First-principles data

When the aqueous-phase reaction of HF with Si(OH)3-SiH2F (Si cluster model) that breaks the Si-Si bond (microsolvated by 3 extra waters, 1 mol/L etchant, associative route) is calculated with LC-ωPBE-D3(BJ)/SMD//B3LYP-D4 (remark: this method missed its lab check), the Gibbs energy of activation at 25 °C taken as the largest increase from the reactants or any preceding minimum is 96.1 kJ mol⁻¹ and the log10 of the per-bond transition state theory rate in s⁻¹ at 25 °C in 1 M etchant is -4.0.